## MnAl (space group Imma), spins ferromagnetic
PBEsol results
average volume per atom: 12.3 Å³ per atom

## C12H16Cl2AuN4O2 (space group P-1), +1.6% biaxial strain in the (001) plane, other dimensions held
GAM results
remark: doubtful: the average over energy may be far from the value at the Fermi level itself, and can even change the other way
DOS within ~0.4 eV of E_F: 0.074 states/eV per atom

## orthorhombic perovskite SrZrO₃ (space group No. 62)
LDA results
calculated band gap E_g: 3.62 eV

## Ir2Ga2Sn (space group P-3m1)
HSE12 results
frequency of the lowest Γ-point optical mode (negative values denote imaginary frequencies): 88.95 cm^-1